Calculated properties

Task: estimate the HSE06 hybrid DFT result for the (110) surface of intermetallic Ti₂FePt (space group P4/mmm) (4.0 Å thin film).
Answer: work function 4.28 eV

Task: estimate the r2SCAN meta-GGA result for a neutral S vacancy (next to 1 Ag, 2 In and 1 Mg) in Mg2AgInS4 (space group Cm) (32-atom cell, from the pure elements).
Answer: formation energy 2.79 eV

Task: estimate the r2SCAN meta-GGA result for Ag₂InBSe₄ (space group I4̄).
Answer: lattice constant a 5.924 Å, lattice constant c 10.70 Å, density 5.813 g/cm³, mean distance to the nearest neighbour 2.292 Å and mean distance from Ag to its 4 nearest neighbours 2.666 Å

Q: What does optB88-vdW give for a substitutional I impurity at the Te site (site 1 of 7) in mercury zinc telluride (HgZn₆Te₇) (space group P1) (1 out of 14) (remark: doubtful: it includes the strain energy of another functional's geometry)?
A: The substitution energy is 0.27 eV.

Task: estimate the r2SCAN meta-GGA result for the (101) surface of intermetallic V₈Pt (space group I4/mmm) (5.7 Å thin film).
Answer: work function 3.83 eV

Task: estimate the DFT (PBEsol) result for a (100) film of Sc5SbSe5 (about 12 Å thick (on the ordered crystal's own axes), with In for the outermost Sc) (remark: doubtful).
Answer: work function 5.19 eV

Task: estimate the DFT (PBEsol) result for the (111) surface of titanium indium nitride (Ti₆In₂N) (space group Fm3̄m) (9.5 Å thin film).
Answer: surface energy 1.87 J/m²

Task: estimate the r2SCAN meta-GGA result for the (110) surface of Ga2GeBi (space group I-42d) (10.6 Å film).
Answer: mean distance to the nearest neighbour 2.502 Å, distance between the film's outermost nuclei 9.405 Å and shortest distance between two atoms 2.412 Å

Task: estimate the SevenNet-0+D3(BJ) (machine-learned potential) result for a sheet of Zr3S2Se4 (space group C2/m) (1 layer).
Answer: formation energy -1.32 eV per atom

Q: What does r2SCAN meta-GGA give for a neutral Ba vacancy in Ba2TiTaO6 (space group Fm-3m) (40-atom cell)?
A: The density of states within about 0.4 eV of the Fermi level is 0.198 states/eV per atom.

Q: What does DFT (PBEsol) give for SrMnTeO₆ (space group P312) (remark: without LO-TO splitting)?
A: The highest zone-center phonon is 672 cm⁻¹.

Q: What does HSE06 hybrid DFT give for intermetallic MgZr₃ (space group Pmmn) (remark: doubtful: it includes the strain energy of another functional's geometry)?
A: The formation energy is 0.06 eV per atom.

Q: What does r2SCAN meta-GGA give for the (110) surface of intermetallic V₄CrMn₃ (space group P4/mmm) (10.1 Å thin film)?
A: The surface energy is 3.44 J/m².

Q: What does MN12-SX give for ordered Ba₀.₇₅Sr₀.₂₅O (space group Cmmm) (remark: doubtful)?
A: The electron effective mass is 0.53 electron masses.

Task: estimate the HSE06 hybrid DFT result for intermetallic Mg₅AgSn₄ (space group P4/mmm) (remark: doubtful: it includes the strain energy of another functional's geometry).
Answer: formation energy -0.10 eV per atom

Q: What does HISS give for Sn substituting for Ga in a sheet of GaSF (1 in 12) (remark: doubtful)?
A: The ionization energy is 7.30 eV.

Q: What does HSE06 hybrid DFT give for HgC₄N₂H₄Br₂ (space group C2/m) (remark: doubtful: this method may have relaxed the cell to another structure than the given one)?
A: The theoretical smallest direct gap is 4.063 eV.

Task: estimate the r²SCAN+D3(BJ) result for ordered PtSe₁.₂Te₀.₈ (space group P3̄m1).
Answer: density of states within about 0.4 eV of the Fermi level 0.327 states/eV per atom

Task: estimate the PBEsol+U result for potassium copper oxide (K₂CuO₂) (space group I4/mmm).
Answer: magnetic moment 0.20 μB per atom

Task: estimate the DFT-LDA result for a substitutional Sb impurity at the Se site in a sheet of BiSeBr (1 out of 12) (remark: doubtful).
Answer: work function 5.97 eV

Q: What does rVV10 give for an ultrathin sheet of tantalum molybdenum sulfide (TaMo₄S₁₀) (space group Cm) (2-layer slab)?
A: The density of states within about 0.2 eV of the Fermi level is 0.262 states/eV per atom.

Task: estimate the HSE06 hybrid DFT result for a substitutional vanadium impurity at the Zr site (site 2 of 2) in yttrium zirconium oxide (Y₄Zr₃O₁₂) (space group P1̄) (1 out of 6).
Answer: theoretical widest gap near the Fermi level 3.209 eV, theoretical gap between filled and empty levels 3.209 eV, net spin moment of the cell 1 μB and largest spin moment on one atom 0.831 μB

Q: What does HISS give for SrZnAsF (space group P4/nmm)?
A: The theoretical band gap is 1.78 eV.

Task: estimate the DFT (PBEsol) result for a substitutional vanadium impurity at the Cd site in cadmium mercury telluride (Cd₂HgTe₃) (space group C2) (dopant: V, 25%).
Answer: mean distance from the doped site to its 4 nearest neighbours 2.785 Å and change in volume per atom -6.829 %